rMS-RPBEl run on CaRuPtSi2 (#119), Ga_Si, 1 in 10 finished: average DOS within approximately ±0.4 eV of the Fermi level = 0.350 states/eV per atom
HSE06 hybrid DFT run on rutile VO2 (101) surface (#136), 4.8 Å film (remark: doubtful: it includes the strain energy of another functional's geometry) finished: surface energy per unit area = 0.9 J/m^2
HISS run on K2PbO3 (Cmc21), Sc substituting for Pb, 1 in 6 finished: calculated largest spacing between adjacent energy levels near the Fermi level = 2.752 eV, calculated highest occupied to lowest unoccupied eigenvalue gap = 2.752 eV, total spin moment ms of the cell = 1 μB, highest spin magnetic moment among all atomic sites = 0.852 μB
DFT (PBEsol) run on Cd2Zn2S3Te (#160) finished: B0 = 59 GPa
DFT (PBEsol) run on Sr4Zn4Bi3AsF4 (#107) finished: GH = 9.48 GPa, isotropic Young's modulus in the Voigt–Reuss–Hill (VRH) scheme = 26.69 GPa, maximum zone-centre vibrational frequency of the computational cell = 285.1 cm^-1, mixing energy relative to SrZnBiF and SrZnAsF in the P4/nmm structure = 11.38 meV atom⁻¹, νH = 0.407
HSE03 run on SrCa2Te3 (010) surface (#71), 12.8 Å film finished: calculated direct band gap = 2.381 eV
DFT (PBEsol) run on scheelite CeNbO4 (001) surface, 11.2 Å film finished: surface energy per unit area = 0.8 J/m^2
r2SCAN meta-GGA run on Cs2PSe5 (#2) finished: calculated largest spacing between adjacent energy levels near the Fermi level = 1.818 eV, calculated highest occupied to lowest unoccupied eigenvalue gap = 1.818 eV
DFT (PBEsol) run on MoO2 (311) surface (#225), 8.9 Å film finished: work function Φ = 4.6 eV [measured: MoO2 (P21/c): work function 5.9 eV (photoemission spectroscopy)]
revTPSS run on Ta6MoC7 (#12), V_Ta^× (site 1 of 3), 42-atom cell finished: average DOS within approximately ±0.4 eV of the Fermi level = 0.294 states/eV per atom
HSE06 hybrid DFT run on LaNiO3 (R-3c), Y substituting for La, 1 in 8 finished: total spin moment ms of the cell = 8 μB, highest spin magnetic moment among all atomic sites = 1.231 μB
HSE06 hybrid DFT run on Sc2Ni6B (111) surface (#225), 17.3 Å film (remark: doubtful: it includes the strain energy of another functional's geometry) finished: surface energy per unit area = 1.6 J/m^2